Calculated properties

We ran LDA (VWN) on PdScP in #216 (lattice fixed to that of ScPdAs) and found that its calculated energy gap is 0.57 eV.
When Ga2SbSe4 in #87 (lattice fixed to that of Ga2SbS4) is calculated with SCAN, the N(E) within ~0.2 eV of EF is 0.541 states/eV per atom.
We ran DFT (PBEsol) on ordered Mg1.5Zn0.5CuSi in #156 and found that its N(E) within ~0.2 eV of EF is 0.292 states/eV per atom.
When Zn2CaK2Te4 in #12 is calculated with r2SCAN meta-GGA, the calculated minimum direct band gap is 1.657 eV.